Simulation summary

Pt2Cu(001) in #63, 5.8 Å thick film by rMS-RPBEl (remark: doubtful: it includes the strain energy of another functional's geometry) -> surface energy 2.08 J/m²
Sr8MgIn2(010) in #71, 9.6 Å thick film by HSE06 -> density of states within about 0.2 eV of the Fermi level 0.605 states/eV per atom
ZnNbF6 in #149 by PBEsol+DMFT -> largest lasting moment of a d shell in the paramagnet 0.932 μB, largest instantaneous moment of a d shell 1.326 μB
SiGe in #186, Mn-for-Si substitution (site 1 of 3), substituted fraction x = 1/18 by PBEsol+DMFT -> largest lasting moment of a d shell in the paramagnet 4.207 μB, largest instantaneous moment of a d shell 4.321 μB
YScAuAg in #216 by r2SCAN -> density of states within about 0.2 eV of the Fermi level 0.631 states/eV per atom, mean Fermi velocity 4.669 10⁵ m/s
Pt8Ni(100) in #139, 12.3 Å thick film by GAM -> density of states within about 0.2 eV of the Fermi level 1.610 states/eV per atom, spin polarisation near the Fermi level -37.85 %, largest spin moment on one atom 0.947 μB
NbPt6Ni2(100) in #12, 16.5 Å thick film by HSE06 -> work function 5.11 eV
Rh8Ni(001) in #139, 7.5 Å thick film by r2SCAN -> work function 5.08 eV
Ru2Co3Al5 in #123 by PBEsol -> density of states within about 0.4 eV of the Fermi level 0.554 states/eV per atom
In2GeSTe2 in P3m1 by PET-OMAD-S (machine-learned potential) -> elastic constant C44 23.98 GPa, Poisson's ratio (Hill average) 0.341, longitudinal speed of sound in a polycrystal 3.456 km/s, transverse speed of sound in a polycrystal 1.698 km/s, elastic Debye temperature 193.0 K
Ca8Bi5S in #82 by r2SCAN+D4 -> density of states within about 0.4 eV of the Fermi level 0.403 states/eV per atom
Ga2AlN2P(100) in #44, 10.2 Å thick film by HISS (remark: doubtful: it includes the strain energy of another functional's geometry) -> surface energy 1.02 J/m²